Computed values

## zinc-blende boron nitride, C dopant on a N site, charge state -1
DFT-r2SCAN results
on-site force constant of C (in any direction): 45.7 eV/Å²